Calculated properties

Q: What does LAK + Landauer transport give for the Σ83 (119)[1-10] symmetric tilt grain boundary in fcc Au (remark: the same calculation in r2SCAN missed its lab check; may include another fault beside the boundary; a lower structure may exist; may depend on the cell's size)?
A: The specific resistance is 0.135 fΩ m², the 1 − T̄ (T̄ = mean electron transmission probability) is 10.6 % and the Landauer conductance per unit area is 0.7827 ×10¹⁵ S/m².